First-principles data

| Compound | Symmetry | Functional | Result |
|---|---|---|---|
| cubic cobalt diselenide | Pa-3 | DFT-r2SCAN | wavelength (dip in reflectance) 400 nm; reflectance (dip in reflectance) 36 % |
| intermetallic NbFe3 | R-3m | DFT-r2SCAN | states at the Fermi level per eV per atom of its element (Nb 4d) 1.39; states at the Fermi level per eV per atom of its element (Fe 3d) 0.78 |